{"compound": "amorphous SiO2 with 4.1 OH per nm²", "system": "tris(cyclopentadienyl)lanthanum adsorbed, 1.45 nm² cell", "method": "rev-vdW-DF2//r2SCAN+rVV10", "remark": "not checked against measurements; one patch of a glass that a learned potential made; the slab has a lower form", "molecular adsorption energy (negative if bound) [eV]": -1.40}
{"compound": "β-Si3N4(0001) with 6.0 Si-H and 6.0 NH per nm²", "system": "reaction Si-H* + BuSH → Si-SBu* + H2 (BuSH = butanethiol), 1.50 nm² cell", "method": "r2SCAN+rVV10", "net Bader charge of the reacting Si atom at the TS [e]": 3.12, "net Bader charge of the reacting S atom at the TS [e]": -0.49}
{"compound": "amorphous gallium zinc oxide with an atomic Ga:Zn ratio of 1:1", "system": "Zn atom (neighbours O at 1.94, 1.95 and 2.03 Å; H at 1.61 Å; nearest metal Ga at 3.05 Å; 1.61 Å from the defect) at an O vacancy holding one H (charge +1; as H on metal; the missing O was bonded to 2 Ga and 1 Zn; nearest metals Zn at 1.9 Å, Ga at 2.1 Å, Ga at 2.2 Å, Ga at 3.2 Å and Zn at 3.2 Å)", "method": "HSE06 ΔSCF on r2SCAN geometries", "remark": "not checked against measurements; a learned potential made the glass; without the cell's charged background, about 0.2 eV higher per unit of positive charge", "ΔEB(Zn 2p) with respect to the pristine-film Zn average [eV]": 0.00}
{"compound": "Sn at the Σ13 (510)[001] symmetric tilt grain boundary in bcc Mo", "system": "substituting for Mo 1.3 Å from the boundary plane, one solute atom per 0.76 nm²", "method": "r2SCAN", "remark": "this method missed its lab check", "E_seg vs. substitutional solute in bulk Mo (E_seg < 0: segregation favored) [eV]": -0.42}
{"compound": "gaseous CF3O⁻", "system": "singlet, anion of: trifluoromethoxy radical", "method": "ωB97X-D3(BJ)", "d(C-F) [Å]": 1.427, "C–O interatomic distance [Å]": 1.219}
{"compound": "atomic C adsorbed on Al-terminated θ-CuAl2(001)", "method": "RPBE//rev-vdW-DF2", "remark": "the same calculation in rev-vdW-DF2 missed its lab check", "energy of formation from CH₄(g) and H₂(g) [eV]": 2.09}
{"compound": "L21 Ni₂ScAl", "system": "r2SCAN lattice parameters and atomic positions", "method": "r2SCAN + Boltzmann transport with a constant mean free path", "remark": "this method missed its lab check", "apparent carrier concentration from the magnitude of the mean Hall coefficient at 295 K [×10²² cm⁻³]": 4.84, "μ_Hall/ℓ (T = 295 K, MFP ℓ in nm) [cm²/(V s)]": 1.44}
{"compound": "GaN", "system": "substitutional Ge on the N site (Ge_N), charge 0, spin 1/2, about C1 symmetry, nucleus: Ga with 4 N at 1.93 to 1.95 Å, 5.0 Å from the atom with the most spin", "method": "DD-PBE0 on HSE06 geometries", "CQ(⁶⁹Ga) [MHz]": -6.96, "N↑ − N↓ in the atom's Voronoi cell [electrons]": 0.007}
{"compound": "gas-phase ion-pair formation e⁻ + WCp(CO)2(NO) → W(CO)2(NO)⁺ + Cp⁻ + e⁻", "method": "ωB97M-V//ωB97X-D3(BJ)", "remark": "not checked against measurements", "thermodynamic threshold (T = 0 K) [eV]": 10.84}
{"compound": "gaseous Sb2Cl10 in the saturated vapor over solid Sb2Cl10 (SMILES [Cl][Sb-]1([Cl])([Cl])([Cl])[Cl+][Sb-]([Cl])([Cl])([Cl])([Cl])[Cl+]1)", "system": "P21/c molecular crystal with 4 formula units in the primitive unit cell", "method": "rev-vdW-DF2", "remark": "this method missed its lab check on differences between like compounds; melting and decomposition are ignored; this functional's sublimation energies depend on the pseudopotentials", "mole fraction at T(P_vap = 1 Torr)": 4.3e-07}
{"compound": "bare Ru(0001) surface", "system": "reaction RuO4 → RuO3* + O* at a full inhibitor layer of N,N-dimethylaniline (bound by PhNMe2 → C8H10N* + ½ H2; 1.9 per nm²), 1.57 nm² surface unit cell", "method": "optB88-vdW//r2SCAN+rVV10", "remark": "not checked against measurements; from a constrained structure, not a true saddle; its electronic state is in doubt; other bonds change too; the inhibitors move aside, over an unknown barrier", "barrier height measured from the adsorbed state [eV]": -0.07}
{"compound": "corundum (Al₂O₃)", "system": "vacancy on the O sublattice paired with substitutional C on the O site (V_O–C_O), in the energetically most favorable arrangement on its migration route", "method": "PBEsol", "remark": "a rival form or path lies close; not checked against measurements", "min eig(Pij), elastic dipole tensor, q = -2, EF − E_VBM = 0 (positive for expansion) [eV]": 5.0, "second-largest principal value of the elastic dipole tensor Pij at q = -2 with the Fermi level at the valence band edge (positive sign for expansion) [eV]": 19.8, "maximum eigenvalue of the elastic dipole tensor Pij for q = -2 and EF = E_VBM (positive = expansive) [eV]": 22.4}
{"compound": "InGaZnO₄ (amorphous, quench rate = 270 K/ps)", "system": "O atom (bonded to 2 In, 1 Ga and 1 Zn; 2.87 Å from the defect) at an O vacancy holding two H (charge 0; as two H on metals; the missing O was bonded to 2 In and 2 Zn; nearest metals Zn at 1.8 Å, Zn at 2.0 Å, In at 2.2 Å, Ga at 3.4 Å and Ga at 3.5 Å)", "method": "LAK on r2SCAN geometries", "remark": "such values missed their lab check; a learned potential made the glass; includes a lasting rearrangement of the glass", "NQCC C_Q for ¹⁷O [MHz]": 1.91}
{"compound": "ordered In₀.₁₂₅Al₀.₈₇₅N", "space_group": "Cm", "system": "substitutional Er on the Al site (Er_Al), chemically ordered alloy, host site 2a with 4-fold N coordination, d_avg = 1.91 Å, μ_Er = 0 eV and μ_Al = 0 eV vs. the elements", "method": "r2SCAN with HSE06 band edges", "remark": "not converged with the cell's size; the guest's 4f shell is frozen; not checked against measurements", "formation energy (charge +1, Fermi level at VBM) [eV]": 0.51, "formation energy (charge 0, Fermi level at VBM) [eV]": 0.75, "formation energy (charge -1, Fermi level at VBM) [eV]": 6.07}
{"compound": "non-crystalline In–Ga–Zn oxide with [In]:[Ga]:[Zn] = 1:4:1", "system": "O atom (bonded to 3 Ga and 1 Zn at 1.93 to 2.10 Å), melt-quench model no. 2, without defects", "method": "HSE06 on r2SCAN geometries", "remark": "such values missed their lab check; a learned potential made the glass", "NQCC C_Q for ¹⁷O [MHz]": 2.76}
{"compound": "the gas-phase dissociative electron attachment e⁻ + FeBr(CO)4 → FeBr(CO)3⁻ + CO", "method": "B2GP-PLYP-D3(BJ)//ωB97X-D3(BJ)", "remark": "not checked against measurements; the double hybrid and the other functionals disagree; spin-contaminated", "thermodynamic threshold (T = 0 K) [eV]": -0.73}
{"compound": "gas-phase dissociative electron attachment e⁻ + SbCl2(OMe) → SbCl(OMe) + Cl⁻", "method": "ωB97M-V//ωB97X-D3(BJ)", "remark": "not checked against measurements", "thermodynamic threshold (T = 0 K) [eV]": -0.03}
{"compound": "tetragonal (P42/nmc) Hf0.5Zr0.5O2 with S on 3.12% of the anion sites", "system": "stress-free, one quasi-random Hf16Zr16O62S2 cell", "method": "r2SCAN+rVV10", "remark": "the tetragonal cell is distorted, and is tetragonal only on average", "mass density [g/cc]": 8.112}
{"compound": "ZnO", "system": "substitutional Hg on the Zn site (Hg_Zn), net charge 0 e", "method": "r2SCAN", "⟨q_Bader⟩ over 4 O atoms at 2.2 Å from the defect centre [e]": -1.20, "Bader effective charge of an individual O atom at a distance of 3.2 Å from the defect center [e]": -1.27, "⟨q_Bader⟩ over 10 Zn atoms at 3.3 Å from the defect centre [e]": 1.27, "⟨q_Bader⟩ over 6 O atoms at 3.8 Å from the defect centre [e]": -1.27, "Bader effective charge of an individual Zn atom at a distance of 5.2 Å from the defect center [e]": 1.27}
{"compound": "AlN", "system": "vacancy on the Al sublattice paired with substitutional Mg on the Al site (V_Al–Mg_Al), lowest-energy configuration for each charge state", "method": "r2SCAN", "remark": "the spin is unsure; not checked against measurements", "min eig(Pij), elastic dipole tensor, q = -1, EF − E_VBM = 0 (positive for expansion) [eV]": 3.6, "second-largest principal value of the elastic dipole tensor Pij at q = -1 with the Fermi level at the valence band edge (positive sign for expansion) [eV]": 15.6, "maximum eigenvalue of the elastic dipole tensor Pij for q = -1 and EF = E_VBM (positive = expansive) [eV]": 15.9}
{"compound": "freestanding (010)-oriented Hf₀.₅Zr₀.₅O₂ thin film 6 cation layers thick, cut from the ferroelectric orthorhombic Pca2_1 phase", "system": "P ∥ c, alternating Hf/Zr planes, ε_biaxial = -3%, clean", "method": "one-shot HSE06 on r2SCAN+rVV10 orbitals and geometries", "remark": "not checked against measurements; the k-mesh can miss a band edge", "electron affinity from the bulk CBM, averaged over both surfaces [eV]": 2.84}
{"compound": "molybdenite (MoS₂)", "space_group": "P6₃/mmc", "system": "substitutional As on the S site (As_S)", "method": "r2SCAN+rVV10 with HSE06 band edges", "remark": "this method missed its lab check", "maximum stable charge state, q_max [e]": 0.00, "lowest value of q among the stable charge states [e]": -1}
{"compound": "zinc blende GaN co-doped with 12.5% Zn and 12.5% Zr on the cation sites", "system": "zero external stress, random alloy modelled by one Ga₃₆Zn₆Zr₆N₄₈ SQS", "method": "r2SCAN+rVV10", "average Bader charge of Ga [e]": 1.64, "average Bader charge of Zr [e]": 2.28, "average Bader charge of Zn [e]": 1.09, "average Bader charge of N [e]": -1.65}
{"compound": "gaseous MnI", "method": "r2SCAN-D4//PBE0-D3(BJ)", "energy of the broken-symmetry quintet relative to the septet [kJ/mol]": 76.7}
{"compound": "non-crystalline In–Ga–Zn oxide with [In]:[Ga]:[Zn] = 2:1:3", "system": "Zn atom (bonded to 4 O at 1.84 to 2.10 Å), melt-quench model no. 2, without defects", "method": "HSE06 on r2SCAN geometries", "remark": "such values missed their lab check; a learned potential made the glass", "C_Q(⁶⁷Zn) [MHz]": -33.8}
{"compound": "NiAl", "space_group": "Pm-3m", "system": "free-standing 0.86 nm diameter [110] nanowire, 20 atoms per repeat, as Al10Ni10", "method": "r2SCAN", "remark": "not checked against measurements", "energy per atom relative to the bulk crystal at 0 K [eV per atom]": 0.813, "excess energy per unit nominal surface area at 0 K [J/m^2]": 2.39}
{"compound": "non-crystalline In–Ga–Zn oxide with [In]:[Ga]:[Zn] = 2:2:1", "system": "O atom (bonded to 1 In and 2 Ga; 2.72 Å from the defect) at interstitial H (charge -1; as H on metal; nearest metals Zn at 1.7 Å, Ga at 1.7 Å, Ga at 3.1 Å, Ga at 3.4 Å and Zn at 3.5 Å)", "method": "r2SCAN", "remark": "such values missed their lab check; a learned potential made the glass; usually not the lowest form at this charge", "NQCC C_Q for ¹⁷O [MHz]": 5.85, "quadrupolar asymmetry": 0.11}
{"compound": "reaction H2* → 2 H* on Si-terminated tetragonal MoSi2(112) precovered with 3.2 CH per nm²", "system": "1.24 nm² surface supercell", "method": "rev-vdW-DF2", "remark": "this method missed its lab check on clean surfaces' barriers; the surface itself rearranges; it binds differently on the clean surface", "coverage-induced shift of the transition-state energy from its clean-surface value, both relative to the gas phase [eV]": -0.14}
{"compound": "AlCl⁺ + SiH₃ + 2e⁻ channel in electron ionization of gas-phase Al(SiH₃)Cl", "method": "CCSD(T)//ωB97X-D3(BJ)", "remark": "not checked against measurements", "thermodynamic threshold (T = 0 K) [eV]": 10.23}
{"compound": "a-Ga₂O₃", "system": "Ga atom (bonded to 4 O; to 5 O without the defect; 2.97 Å from the defect) at an O vacancy (charge +2; the missing O was bonded to 3 Ga; nearest metals Ga at 2.0 Å, Ga at 2.1 Å, Ga at 2.7 Å, Ga at 3.0 Å and Ga at 3.0 Å)", "method": "HSE06 on r2SCAN geometries", "remark": "such values missed their lab check; a learned potential made the glass", "⁷¹Ga quadrupole coupling C_Q (eQV_zz/h) [MHz]": 18.9}
{"compound": "bare monoclinic HfO2(-111)", "system": "ordered monolayer of the carboxylic acid C7H6O2 (R-COOH → RCOO* + H*, R = phenyl, H* on a surface anion), 2.29 molecules per nm², 1 per cell", "method": "optB88-vdW on rev-vdW-DF2 geometries", "remark": "this kind of calculation missed its lab check; such changes were mostly too negative", "Φ_coated − Φ_uncoated (step in E_vac at zero band bending) [eV]": -1.88}
{"compound": "non-crystalline In–Ga–Zn oxide with [In]:[Ga]:[Zn] = 1:3:6", "system": "O atom (bonded to 1 Ga and 2 Zn at 1.86 to 1.96 Å), melt-quench model no. 4, without defects", "method": "r2SCAN with semicore states", "remark": "such values missed their lab check; a learned potential made the glass", "NQCC C_Q for ¹⁷O [MHz]": 4.08}